With r2SCAN meta-GGA, we obtain for NiAs-type MnSe a bulk modulus of 70 GPa.